[DFT-PBEsol] In5Al3As8 [Cm, monoclinic], germanium-for-aluminum substitution (GeAl) (site 2 of 3), 1 in every 6 substituted: substitution energy = 1.37 eV
[rVV10] TaMo3S7Se [P3m1, trigonal], arsenic-for-selenium substitution (AsSe), 1 in every 4 substituted: substitution energy = 1.41 eV
[SevenNet-l3i5 (machine-learned potential)] Hf2NbC3 [P-3m1, trigonal], titanium-for-hafnium substitution (TiHf), 1 in every 8 substituted: substitution energy = 0.42 eV
[mBEEF] A15 Nb3Al [Pm-3n, cubic], ruthenium-for-niobium substitution (RuNb), 1 in every 24 substituted (remark: doubtful: it includes the strain energy of another functional's geometry): substitution energy = -0.94 eV
[DFT-HSE06] InGa3PAs3 [P1, triclinic], silicon-for-arsenic substitution (SiAs) (next to 2 Ga and 2 In), 1 in every 12 substituted (remark: doubtful: it includes the strain energy of another functional's geometry): substitution energy = 1.96 eV
[DFT-HSE06] Sr2MgPoO6 [C2/m, monoclinic], bromine-for-polonium substitution (BrPo), 1 in every 4 substituted (remark: doubtful: the cell isn't fully relaxed): substitution energy = 5.46 eV
[DFT-r2SCAN] GeS2 [I-42d, tetragonal], cadmium-for-germanium substitution (CdGe), 1 in every 10 substituted: substitution energy = 2.41 eV
[DFT-r2SCAN] fluorite-type PtSn2 [Fm-3m], Al substituting for Sn, 1 in 16: substitution energy = -0.76 eV
[DFT-r2SCAN] MgRh2Pt [P4/mmm, tetragonal], lead-for-magnesium substitution (PbMg), 1 in every 8 substituted: substitution energy = 1.69 eV
[DFT-HSE06] Ni2Ge [P6_3/mmc, hexagonal], zinc-for-germanium substitution (ZnGe), 1 in every 12 substituted: substitution energy = 0.44 eV
[DFT-r2SCAN] ZrS [P4/nmm], Bi substituting for Zr, 1 in 16: substitution energy = 3.69 eV
[DFT-r2SCAN] Mg3N2 [Ia-3, cubic], tungsten-for-magnesium substitution (WMg), 1 in every 24 substituted: substitution energy = 4.61 eV
[rVV10] VPt3Te8 [P-3m1, trigonal], hafnium-for-platinum substitution (Hf_Pt) (site 2 of 2), 1 in every 9 substituted: substitution energy = -0.23 eV
[DFT-HSE06] SrVCoP2 [I-4m2, tetragonal], manganese-for-cobalt substitution (Mn_Co), 1 in every 5 substituted (remark: doubtful): substitution energy = -0.10 eV
[MACE-MPA-0 (machine-learned potential)] RbMgCl3 [Pm-3m], Pb substituting for Mg, 1 in 7: substitution energy = 2.36 eV
[DFT-HSE06] Na3TeF [Pm-3m, cubic], iodine-for-tellurium substitution (ITe), 1 in every 8 substituted (remark: doubtful: it includes the strain energy of another functional's geometry): substitution energy = 1.71 eV
[r²SCAN+rVV10] SrPt2Cd4 [P4_2/mnm, tetragonal], palladium-for-platinum substitution (PdPt), 1 in every 8 substituted (remark: doubtful: it includes the strain energy of another functional's geometry): substitution energy = 0.20 eV
[revTPSS] kesterite Cu2ZnGeS4 [I-4, tetragonal], indium-for-copper substitution (InCu) (site 1 of 2), 1 in every 8 substituted: substitution energy = 1.51 eV
[PET-OMat-S (machine-learned potential)] RuAl2 [I4/mmm, tetragonal], tantalum-for-ruthenium substitution (TaRu), 1 in every 9 substituted: substitution energy = 2.66 eV
[DFT-HSE06] ScBiO4 [Cmmm, orthorhombic], cadmium-for-scandium substitution (CdSc), 1 in every 4 substituted: substitution energy = 9.35 eV
[DFT-HSE06] CaLaPt4Sn2 [P-6m2, hexagonal], antimony-for-tin substitution (SbSn), 1 in every 8 substituted (remark: doubtful: it includes the strain energy of another functional's geometry): substitution energy = 0.01 eV
[DFT-r2SCAN] NiRhF6 [R-3, rhombohedral], platinum-for-nickel substitution (PtNi), 1 in every 4 substituted: substitution energy = 2.72 eV
[TM] LaYNi4Ga2 [P-6m2, hexagonal], zinc-for-nickel substitution (ZnNi) (next to 3 Ga, 1 La, 3 Ni and 3 Y), 1 in every 16 substituted (remark: doubtful: it includes the strain energy of another functional's geometry): substitution energy = 0.20 eV
[DFT-r2SCAN] MgAu5Al [P4/mmm, tetragonal], copper-for-gold substitution (CuAu) (12-fold site), 1 in every 20 substituted: substitution energy = 0.38 eV